Crystal & Symmetry & Theory & Remark & Result \\
\hline
Ca3Li2Sb4 & P21/c, #14 & r2SCAN+rVV10 & - & net magnetic moment 0.00 μB per atom \\
Gd2ZnTe4 & Fd-3m & r2SCAN & - & volume 34.1 Å³ per atom \\
Mn2OF3 & Imma, #74 & r2SCAN+U & - & net magnetic moment 1.50 μB per atom \\
Na2CrO3 & Cmc21 & r2SCAN & the magnetic order is undecided & largest atomic moment 1.50 μB; magnetisation 0.29 T; lead of parallel spins over the best other order 0.0 meV per magnetic atom \\
Mo3Mg2F15 & P2/m, #10 & r2SCAN & - & net magnetic moment 0.00 μB per atom \\
VLi2Br4 & Cmmm, #65 & r2SCAN+U & - & formation energy -1.51 eV per atom \\
caesium tellurite & P-3, #147 & diffusion Monte Carlo on cohesion (with LDA's fixed nodes) & - & cohesive energy by diffusion Monte Carlo 3.43 eV per atom \\
CaCs2Cl4 & I4/mmm, #139 & DD-r2SCANH with spin-orbit coupling & - & excess of the least direct gap over the band gap by DD-r2SCANH 0.04 eV \\
β-silver vanadium trioxide & Cm, #8 & HSE06 & - & calculated least direct gap 2.87 eV \\
BiTlNa2 & Fm-3m, #225 & r2SCAN & - & density 6.82 g/cm³; energy above competing phases -25 meV/atom; cohesive energy 2.01 eV/atom \\
AlScBeS4 & Pnma, #62 & r2SCAN, on the structure from r2SCANh & - & electronic permittivity in r2SCAN 5.60 \\
Mn2TiN & P4/nmm, #129 & r2SCAN+rVV10 & - & largest atomic moment 3.23 μB; magnetisation 0.06 T; size of the spin polarisation at Fermi level 15 % \\